Formula	Space group	Case	Method	Ground-state Bader charge of Y [e]	Δq_Bader(Y) relative to the pristine bulk [e]
cubic yttrium oxide	Ia-3, cubic	Hᵢ-Al_Y associate, charge +1, on the Y site with 6 O at 2.25 to 2.33 Å, atom: Y with 6 O at 2.22 to 2.46 Å, 4.0 Å from the defect	r²SCAN	2.21	0.01